DFT results

PBEsol + Kubo-Greenwood gives germanium atoms randomly occupying silicon lattice sites in NiSi in Pnma, No. 62 (12% of Si sites, equivalent to 6.2 per 100 total lattice sites, no thermal vibrations, isotropic average) (remark: not checked against measurements; the extrapolation to zero broadening is over 20% unsure; may be somewhat high, as the method gives the perfect crystal a resistivity too) a residual resistivity of 3.4 μΩ cm and a residual resistivity per defect concentration of 0.54 μΩ cm per % of sites.

r²SCAN + Kubo-Greenwood on PBEsol geometries predicts that copper atoms randomly occupying aluminum lattice sites in Cu₃Al in Pmmn, No. 59 (25% of Al sites, equivalent to 6.2 per 100 total lattice sites, no thermal vibrations, isotropic average) (remark: not checked against measurements) has a residual resistivity of 7.5 μΩ cm and a residual resistivity per defect concentration of 1.2 μΩ cm per % of sites.

PBEsol + Kubo-Greenwood predicts that randomly placed Si atoms on Ta sites in TaSi2 in P6222 (3.2 per 100 lattice sites, or 10% of the Ta sites, atoms at rest, averaged over directions) (remark: not checked against measurements; many defects may have changed form on relaxing) has a residual resistivity of 145 μΩ cm and a residual resistivity per defect concentration of 46 μΩ cm per % of sites.

LDA + Kubo-Greenwood on PBEsol geometries gives silicon atoms randomly occupying palladium lattice sites in Pd₂Si in P6̄2m, No. 189 (18% of Pd sites, equivalent to 12.2 per 100 total lattice sites, no thermal vibrations, isotropic average) (remark: not checked against measurements; part may come from the host's own distortion; the lattice partly rebuilt itself on relaxing; a cell changed shape, which a film might not allow) a residual resistivity of 156 μΩ cm and a residual resistivity per defect concentration of 13 μΩ cm per % of sites.